Calculated properties

- scandium aluminate (ScAlO$_3$) in R-3: r2SCAN ε$_∞$ (r2SCAN) 3.84
- Zr$_3$Si$_5$/Si interface with 1/3 ML In in plane 1 and a doping concentration of 2.5 × 10²⁰ cm⁻³: PBE W$_{sep}$ 2.40 J/m^2
- Li$_2$La$_3$Rh$_7$ in R-3m, (0001) slab, same orientation, cut at a different position: r2SCAN (remark: perhaps lowered by a distortion) surface energy per unit area 1.18 J/m^2
- tetragonal CsLaRh4Ge4 in P4/mmm, (001) surface plane, terminated at a different atomic plane: r2SCAN surface energy per unit area 0.49 J/m^2
- NdCuAl$_3$ in I4mm: r2SCAN volume 18.9 Å^3/atom
- CdSb2O4 in Pbcn: r2SCAN+D4 ρ 5.78 g/cm3
- CuScSe$_2$ in C2/m: HSE06 theoretical direct band gap 1.60 eV
- CaHgO$_2$ in R-3m, H interstitial defect (H$_\text{i}$): the study of a defect (r2SCAN+rVV10, against HSE06's band edges) defect formation energy for a midgap Fermi level, minimized over the allowed atomic chemical potentials 1.15 eV
- PbZrW$_2$S$_6$ in P6$_3$/m: r2SCAN ρ 6.53 g/cm3, cohesion energy 5.24 eV atom⁻¹
- Mg$_2$HfNb$_6$O$_{11}$ in P-3m1: r2SCAN enthalpy of formation -2.67 eV atom⁻¹
- Co$_2$TlAs$_2$ in I4/mmm: r2SCAN volume 19.1 Å^3/atom
- Ca2Pt3Ga in R-3m: r2SCAN volume 18.5 Å^3/atom